Calculated properties

NbS4 (C2) by HSEsol → calculated min. direct gap 1.71 eV, density 2.92 g/cm3, ΔE vs. competing phases 8 meV atom⁻¹ [measured: NbS4 (amorphous): density = 3.38 g/cm³ (mechanochemically prepared powder, gas pycnometry)]
Li8O(AsO4)2 (P-1, triclinic) by DFT (r2SCAN) → average volume per atom 10 A^3/atom
Mn2FeCl6 (Pnnm, orthorhombic) by r2SCAN+U → maximum local moment m_max 4.49 Bohr magnetons, saturation magnetisation μ_0M_s 0.00 T, FM stabilisation energy against the most favourable competing order -31 meV per magnetic atom
Cs2NbVBr6 (P-3m1, trigonal) by r2SCAN+U+rVV10 → density 4.59 g/cm3
LaAcH2Cl4 (Pm, monoclinic) by hybrid DFT (HSE06) → magnetization M 0.0 μ_B/atom
Lu2B4O8(C2O4) (P-1, triclinic) by G₀W₀@r2SCAN, before the exciton → calculated G0W0 band gap without excitonic effects 6.65 eV
Ta4Re3Pt (Im-3m, cubic) by DFT (PBE) → enthalpy of formation -0.3 eV per atom
CeIBr2 (Cmcm, orthorhombic) by r2SCAN+U → enthalpy of formation -2.1 eV per atom
Ba3Fe2O5Te (P4/mmm, tetragonal) by DFT (r2SCAN) → magnetization M 0.0 μ_B/atom
FeBe3 (Pm-3m, cubic) by DFT (PBE) → magnetization M 0.4 μ_B/atom
3R-Lu2CCl2 by r2SCAN+rVV10 → calculated difference between the minimum direct gap and the fundamental band gap of the freestanding monolayer 0.14 eV, monolayer ionization potential 5.85 eV, vacuum level offset ΔE_vac between the two sides of an isolated layer 0.00 eV, calculated band gap increase from bulk to freestanding monolayer 0.03 eV, total magnetic moment per area of an isolated single layer 0 μB per nm²
NaMo2F7 (Fm-3m, cubic) by r2SCAN+U → average volume per atom 14 A^3/atom
Co2GeSi2 (P3m1, trigonal) by DFT (r2SCAN) → enthalpy of formation -0.2 eV per atom
Hg2Cd3S4Cl2 (Cm, monoclinic) by r2SCAN+rVV10 → magnetization M 0.0 μ_B/atom
MoOCl4 (P-1, triclinic) by r2SCAN+D4 → magnetization M 0.0 μ_B/atom
FeVMoO7 (P6_3, hexagonal) by r2SCAN+U → magnetization M 0.0 μ_B/atom
K3Mg4Se4Br3 (Pmc2_1, orthorhombic) by DFT (r2SCAN) → density 3.04 g/cm3, ΔE vs. competing phases 39 meV atom⁻¹, cohesive energy E_c 3.33 eV per atom
PtSnTe (Pca2_1, orthorhombic) by r2SCAN+rVV10 → bulk modulus 112 GPa
KNiH3 (Pm-3m, cubic) by r2SCAN+rVV10 → enthalpy of formation -0.1 eV per atom
Cs2MnP2O7 (Pmmn, orthorhombic) by r2SCAN+U → magnetization M 0.0 μ_B/atom
MnAl2Te4 (Amm2, orthorhombic) by DFT (r2SCAN) → enthalpy of formation -0.5 eV per atom
Mg3Be2Si5N10 (P1, triclinic) by DFT (r2SCAN) → calculated bandgap 4.8 eV
millerite (NiS) by DFT (PBE) → magnetization M 0.0 μ_B/atom
NaMnSbO3 (P-1, triclinic) by r2SCAN+U → calculated min. direct gap 2.72 eV
DyPtCuGe2 (I-4m2, tetragonal) by DFT (PBE) → bulk modulus 114 GPa
NaLiTa2S4 (Pnnm) by DFT (r2SCAN) → bulk modulus 89 GPa
KNaFeO3 (Cmcm, orthorhombic) by r2SCAN+U → density 3.29 g/cm3, ΔE vs. competing phases 41 meV atom⁻¹
K5Mn6Sb4As2 (I4/mmm, tetragonal) by DFT (PBE) → enthalpy of formation -0.2 eV per atom
SmMgTl (P-62m) by DFT (PBE) → G-modulus 36 GPa, E 88 GPa
NaSiO(OH)3 (R3, rhombohedral) by r2SCAN+rVV10 → density 2.06 g/cm3, ΔE vs. competing phases 37 meV atom⁻¹, cohesive energy E_c 4.59 eV per atom
GdPt2Ge2 (C2/m, monoclinic) by DFT (r2SCAN) → maximum local moment m_max 7.09 Bohr magnetons, saturation magnetisation μ_0M_s 0.00 T, modulus of the electron spin polarization P(E_F) 0.0 %, FM stabilisation energy against the most favourable competing order -7 meV per magnetic atom
Li4Nb3O6F3 (P-62m, hexagonal), non-spin-polarized by DFT (r2SCAN) → average volume per atom 11 A^3/atom